Computed values

According to r2SCAN, Ni6Pd2Ge7Si (Pm, No. 6) has a d_min(Ni–first shell) of 2.233 Å and a largest Ni–ligand distance in the first coordination shell of 2.899 Å.
At the r2SCAN level, NiLiP2O7 (C2, No. 5) shows a d_min(Ni–first shell) of 1.879 Å and a largest Ni–ligand distance in the first coordination shell of 2.110 Å.
According to PBEsol, SrZrNi4P4 (C2/m) has a d_min(Ni–first shell) of 2.190 Å and a largest Ni–ligand distance in the first coordination shell of 2.353 Å.
According to PBE, NiPt3Si4 (Pm) has a d_min(Ni–first shell) of 2.364 Å and a largest Ni–ligand distance in the first coordination shell of 2.877 Å.
At the PBE level, NiPd2PtSi4 (Pm, No. 6) shows a d_min(Ni–first shell) of 2.360 Å and a largest Ni–ligand distance in the first coordination shell of 2.499 Å.
At the r2SCAN level, NiPt2CoSi4 (Pm, No. 6) shows a d_min(Ni–first shell) of 2.259 Å and a largest Ni–ligand distance in the first coordination shell of 2.856 Å.
According to PBE, NiCu4 (C2/m) has a d_min(Ni–first shell) of 2.528 Å and a largest Ni–ligand distance in the first coordination shell of 2.559 Å.
According to PBEsol, Ni3Sb2PCl (C2, No. 5) has a d_min(Ni–first shell) of 2.139 Å and a largest Ni–ligand distance in the first coordination shell of 2.290 Å.